DFT results

Within DFT-r2SCAN, Nb₂Rh₃Zn in P4/mmm is found to have a volume of 15 Å³/atom.
Within DFT-r2SCAN, CeTaO₄Br in C2/m is found to have a volume of 18 Å³/atom.
Ir₃In₄ in R-3m was studied in DFT-r2SCAN, where its volume equals 19 Å³/atom.
Within r²SCAN+rVV10, Ag₂SnTe₂ in C2/c is found to have a volume of 29 Å³/atom.
NiGaAl4 in I41/amd was studied in DFT-r2SCAN, where its volume equals 16 Å³/atom.
ErTmO2(CN2) in P3m1 was studied in DFT-r2SCAN, where its volume equals 13 Å³/atom.
Within DFT-r2SCAN, Zr₃CBiN in P-3m1 is found to have a volume of 16 Å³/atom.
Within r²SCAN+rVV10, Rb₂VBrCl₆ in C2 is found to have a volume of 28 Å³/atom.
Y₃Pd₂Sn₄ in C2/m was studied in DFT-r2SCAN, where its volume equals 24 Å³/atom.
Within DFT-r2SCAN, HfZrTiZn in P4mm is found to have a volume of 19 Å³/atom.
ordered Ta₀.₅Nb₀.₅Mo₃ in Amm2 was studied in DFT-r2SCAN, where its volume equals 16 Å³/atom.
Within DFT-r2SCAN, CaYPuO₆ in P-31c is found to have a volume of 15 Å³/atom.